We ran r2SCAN+U on tetragonal CuFeCl4 (I-4) (remark: the magnetic order is undecided) and found that its magnetic moment is 0.83 μ_B/atom.

When hexagonal KCu3Te2 (P63/mmc) is calculated with r2SCAN, the magnetic moment is 0.00 μ_B/atom.

When trigonal AgYF4 (P3) is calculated with r2SCAN, the magnetic moment is 0.00 μ_B/atom.

When orthorhombic Ca2Rh5B2 (Pbam) is calculated with PBE, the magnetic moment is 0.00 μ_B/atom.

We ran PBE on cubic CePt (Pm-3m) and found that its magnetic moment is 0.47 μ_B/atom.

When tetragonal ReO2 (P42/mnm) is calculated with PBE, the magnetic moment is 0.00 μ_B/atom.

We ran r2SCAN on tetragonal LaIr2GaSn (P4/nmm) and found that its magnetic moment is 0.00 μ_B/atom.

When ZnMnS2 (P3m1) is calculated with r2SCAN+rVV10, the magnetic moment is 0.00 μ_B/atom.

When Rb2CuAuI6 (C2/m) is calculated with r2SCAN+rVV10, the magnetic moment is 0.00 μ_B/atom.

We ran r2SCAN+rVV10 on cubic Li3GaBr4 (Pm-3m) and found that its magnetic moment is 0.00 μ_B/atom.

We ran r2SCAN+U+rVV10 on triclinic ScTi8Cl18 (P1) and found that its magnetic moment is 0.00 μ_B/atom.

When Fe2VO5 (C2/c) is calculated with r2SCAN+U, the magnetic moment is 0.00 μ_B/atom.

We ran r2SCAN on tetragonal GeVO4 (I41md) and found that its magnetic moment is 0.00 μ_B/atom.

We ran r2SCAN+U on cubic GeV2O4 (Fd-3m) and found that its magnetic moment is 0.00 μ_B/atom.

We ran r2SCAN+U on tetragonal LiNiO2 (I41/a) (remark: the magnetic order is undecided) and found that its magnetic moment is 0.12 μ_B/atom.

When Pd6HgZn (P4/mmm) is calculated with r2SCAN, the magnetic moment is 0.00 μ_B/atom.

When AgInTe2 (Pma2) is calculated with r2SCAN+rVV10, the magnetic moment is 0.00 μ_B/atom.

When orthorhombic CsSrBrCl2 (Cmcm) is calculated with r2SCAN+rVV10, the magnetic moment is 0.00 μ_B/atom.

When cubic Lu2MgS4 (Fd-3m) is calculated with HSE06, the magnetic moment is 0.00 μ_B/atom.

We ran r2SCAN on orthorhombic Co3Ga2Sn (Cmmm) (remark: the magnetic order is undecided) and found that its magnetic moment is 0.00 μ_B/atom.

We ran r2SCAN on orthorhombic EuGa2Se4 (Cccm) (remark: the magnetic order is undecided) and found that its magnetic moment is 0.00 μ_B/atom.

When triclinic BeSbF5 (P-1) is calculated with r2SCAN+rVV10, the magnetic moment is 0.00 μ_B/atom.

When tetragonal U(BH4)4 (I422) is calculated with r2SCAN+rVV10 (remark: the magnetic order is undecided), the magnetic moment is 0.10 μ_B/atom.

We ran r2SCAN on tetragonal LiCuO2 (P42/mmc) and found that its magnetic moment is 0.00 μ_B/atom.